Simulation summary

## Fe2Al3Si3 (P21/c), Al and Si on each other's sites, charge: 0
r²SCAN results
site-exchange energy for two neighboring atoms: 0.20 eV

## catangasite (Ca$_{3}$Ga$_{3}$TaSi$_{2}$O$_{14}$), gallium–silicon anti-site defect pair, charge: 0
r²SCAN results
site-exchange energy for two neighboring atoms: 1.04 eV

## ordered FeGa$_{0.25}$Al$_{0.75}$ (No. 47), aluminum–gallium anti-site defect pair, charge: 0
r²SCAN results
site-exchange energy for two neighboring atoms: 0.01 eV

## CaTi5O11 (Pnma), Ca and Ti on each other's sites, charge: 0
r²SCAN results
site-exchange energy for two neighboring atoms: 2.46 eV